ScHf6TaGe16 [C2] by RPBE (remark: −0.13 eV and −0.34 eV on other faces) => RPBE ΔE_ads(*H) -0.13 eV
samarium cobalt silicide (SmCo2Si2) [I4/mmm] by r2SCAN meta-GGA => incompressibility 150 GPa
Mo2Os2Ir5Pt [C2/m] by r2SCAN meta-GGA => shear modulus of elasticity 183 GPa, E 471 GPa
cobalt nickel silicide (CoNiSi) [Pnma], V_Co^0 center, Co-rich growth conditions by r2SCAN meta-GGA => E_form 0.79 eV